cubic lithium gold antimonide LiAuSb [F4̄3m, #216] (wavelength: 633, thickness: 10) was studied in PBE, for the best-conducting or the mean polarisation, where its first plasmon energy E_p (best-conducting or mean polarisation) equals 2.28 eV.
Within r2SCAN, for the best-conducting or the mean polarisation, Sr2MgZn3 [P-6m2] is found to have a first plasmon energy E_p (best-conducting or mean polarisation) of 10.49 eV.
Within r2SCAN, for the best-conducting or the mean polarisation, KIrO3 [Pm-3m] is found to have a first plasmon energy E_p (best-conducting or mean polarisation) of 1.56 eV.
Within r2SCAN, for the best-conducting or the mean polarisation, tetragonal NbSiSb [P4/nmm, #129] is found to have a first plasmon energy E_p (best-conducting or mean polarisation) of 19.28 eV.
orthorhombic Sc-Zr-Ti-Ni compound ScZrTi₂Ni₂ [Pmc2₁, #26] was studied in r2SCAN, for the best-conducting or the mean polarisation (remark: above a zero of ε1 at 0.50 eV that is too damped to count), where its first plasmon energy E_p (best-conducting or mean polarisation) equals 14.92 eV.
Within r2SCAN+rVV10, for the best-conducting or the mean polarisation, CaMgGaN [Pmmn] is found to have a first plasmon energy E_p (best-conducting or mean polarisation) of 3.80 eV.
MgHf3S6 [C2/m] (wavelength: 633, thickness: 10) was studied in PBEsol, for the best-conducting or the mean polarisation, where its first plasmon energy E_p (best-conducting or mean polarisation) equals 1.53 eV.
Within r2SCAN+rVV10, for the best-conducting or the mean polarisation, Ca2Tl2N [P-3m1] (wavelength: 633, thickness: 10) is found to have a first plasmon energy E_p (best-conducting or mean polarisation) of 10.93 eV.